Computed values

When triclinic thallium silver telluride (TlAg₃Te₂) (No. 2) is calculated with r²SCAN+rVV10, the volumetric mass density is 8.24 g/cm^3 and the cohesive energy of the solid is 2.97 eV per atom.